r2SCAN predicts that orthorhombic Co3Dy2Ga9 [Cmcm] has a ΔHf of -0.47 eV/atom.
r²SCAN+U+rVV10 gives rhombohedral Br8In3MnRb3 [R-3m] a ΔHf of -1.29 eV/atom.
r2SCAN gives cubic Al12Mg16Sc [I-43m] a ΔHf of -0.06 eV/atom.
r2SCAN gives monoclinic HfLa2N4Y [P2/m] a ΔHf of -1.73 eV/atom.
r2SCAN predicts that monoclinic K3O4Pa [P2/c] has a ΔHf of -2.69 eV/atom.
r²SCAN+rVV10 predicts that monoclinic BiLa4Se2Te [P2/m] has a ΔHf of -1.92 eV/atom.
r²SCAN+rVV10 predicts that Ca8BiSb5 [I-4] has a ΔHf of -1.16 eV/atom.
r2SCAN gives orthorhombic NiSe3Y4 [Cmmm] a ΔHf of -1.61 eV/atom.
r²SCAN+rVV10 predicts that trigonal Sb2SnTe3 [P-3m1] has a ΔHf of -0.15 eV/atom.
r2SCAN predicts that tetragonal Mg3Pt12Sn [P4/mmm] has a ΔHf of -0.57 eV/atom.
r2SCAN gives tetragonal Al5ScTi2 [I4/mmm] a ΔHf of -0.46 eV/atom.
r2SCAN gives Ca2InS4 [P-1] a ΔHf of -1.61 eV/atom.